First-principles data

Compound; Space group; Method; Result; measured
MnFeSn4; P4/m; r2SCAN meta-GGA; "ρ 8.00 g/cm3; signed distance to the hull of all other phases (positive above) 92 meV atom⁻¹; cohesive energy E_c 3.41 eV/atom; D(E_F) 0.44 per eV per atom"; -
Sc4Ag3Zn3; P4/mmm; r2SCAN meta-GGA; "ρ 6.30 g/cm3; signed distance to the hull of all other phases (positive above) 48 meV atom⁻¹; cohesive energy E_c 3.22 eV/atom; D(E_F) 0.69 per eV per atom"; -
scheelite-type strontium molybdate(VI); I4_1/a; r2SCAN meta-GGA; "ρ 4.69 g/cm3; signed distance to the hull of all other phases (positive above) -256 meV atom⁻¹; cohesive energy E_c 5.90 eV/atom"; density = 4.662 g/cm³ (298 K)
BaRh4Al4; P4/nmm; r2SCAN+rVV10; "ρ 7.04 g/cm3; signed distance to the hull of all other phases (positive above) 70 meV atom⁻¹; cohesive energy E_c 5.46 eV/atom; D(E_F) 0.21 per eV per atom"; -
Sr16AgAu28; P2/m; r2SCAN+rVV10; "ρ 10.25 g/cm3; signed distance to the hull of all other phases (positive above) 30 meV atom⁻¹; cohesive energy E_c 3.85 eV/atom; D(E_F) 0.32 per eV per atom"; -
Ba2SnB6O12; R-3; r2SCAN meta-GGA; "ρ 3.91 g/cm3; signed distance to the hull of all other phases (positive above) 59 meV atom⁻¹; cohesive energy E_c 6.39 eV/atom"; -
Si2O3Te; P2_1; r2SCAN+rVV10; "ρ 3.50 g/cm3; signed distance to the hull of all other phases (positive above) 152 meV atom⁻¹; cohesive energy E_c 5.61 eV/atom"; -
PbBi30TcSe40S8; P1; r2SCAN+rVV10; "ρ 7.01 g/cm3; signed distance to the hull of all other phases (positive above) 99 meV atom⁻¹; cohesive energy E_c 3.09 eV/atom"; -
willemite-II trisilicon tetranitride; I-43d; r2SCAN meta-GGA; "ρ 3.49 g/cm3; signed distance to the hull of all other phases (positive above) 100 meV atom⁻¹; cohesive energy E_c 5.91 eV/atom"; "Si3N4 (hexagonal): cohesive energy = 5.93 eV per atom (atomization energy from thermochemical data at 298 K); Si3N4 (phase not stated): density = 3.1 g/cm³ (bulk)"
W5Ge3; P4/mmm; r2SCAN meta-GGA; "ρ 14.28 g/cm3; signed distance to the hull of all other phases (positive above) 275 meV atom⁻¹; cohesive energy E_c 6.16 eV/atom; D(E_F) 0.48 per eV per atom"; -
CuAu3Al2; Pmc21; r2SCAN meta-GGA; "ρ 12.57 g/cm3; signed distance to the hull of all other phases (positive above) 58 meV atom⁻¹; cohesive energy E_c 3.82 eV/atom; D(E_F) 0.27 per eV per atom"; -
indium(III) phosphate (InPO4); P2_1/c; r2SCAN+rVV10; "ρ 4.60 g/cm3; signed distance to the hull of all other phases (positive above) 72 meV atom⁻¹; cohesive energy E_c 5.14 eV/atom"; InPO4 (Cmcm): density = 4.9 g/cm³
TiTaVO7; P2_13; r2SCAN meta-GGA; "ρ 3.86 g/cm3; signed distance to the hull of all other phases (positive above) 42 meV atom⁻¹; cohesive energy E_c 6.66 eV/atom"; -
Ba2ThSn2P4; P-3m1; r2SCAN+rVV10; "ρ 5.64 g/cm3; signed distance to the hull of all other phases (positive above) 24 meV atom⁻¹; cohesive energy E_c 4.59 eV/atom"; -
ScNi4As2; R-3m; r2SCAN meta-GGA; "ρ 7.62 g/cm3; signed distance to the hull of all other phases (positive above) 86 meV atom⁻¹; cohesive energy E_c 4.58 eV/atom; D(E_F) 0.61 per eV per atom"; -
ordered Li3In0.25Al0.75Sb2; P-4; r2SCAN+rVV10; "ρ 3.83 g/cm3; signed distance to the hull of all other phases (positive above) 1 meV atom⁻¹; cohesive energy E_c 2.90 eV/atom"; -
K8Tl3Nb2O6F9; I4/mmm; r2SCAN meta-GGA; "ρ 4.52 g/cm3; signed distance to the hull of all other phases (positive above) 27 meV atom⁻¹; cohesive energy E_c 4.44 eV/atom"; -
La2AlRuO6; P21/c; r2SCAN meta-GGA; "ρ 7.08 g/cm3; signed distance to the hull of all other phases (positive above) 51 meV atom⁻¹; cohesive energy E_c 6.46 eV/atom"; -
Li3Ta8Ir8Al3Sn5; Pmm2; DFT (PBEsol); "ρ 13.18 g/cm3; signed distance to the hull of all other phases (positive above) 15 meV atom⁻¹"; -
LiTaB3; P6/mmm; r2SCAN meta-GGA; "ρ 6.98 g/cm3; cohesive energy E_c 6.18 eV/atom; D(E_F) 0.208 per eV per atom"; -
Pt2Au2Cd; R-3m; r2SCAN meta-GGA; "ρ 17.71 g/cm3; signed distance to the hull of all other phases (positive above) 92 meV atom⁻¹; cohesive energy E_c 3.95 eV/atom; D(E_F) 0.43 per eV per atom"; -
MgHg10TcSe4S8; P1; r2SCAN+rVV10; "ρ 7.12 g/cm3; signed distance to the hull of all other phases (positive above) 159 meV atom⁻¹; cohesive energy E_c 2.40 eV/atom; D(E_F) 0.03 per eV per atom"; -
HfBe4C3; R-3m; r2SCAN meta-GGA; "ρ 6.28 g/cm3; signed distance to the hull of all other phases (positive above) 45 meV atom⁻¹; cohesive energy E_c 5.99 eV/atom; D(E_F) 0.05 per eV per atom"; -
CuMo6Te8; P-1; r2SCAN meta-GGA; "ρ 7.44 g/cm3; cohesive energy E_c 3.94 eV/atom; D(E_F) 0.456 per eV per atom"; -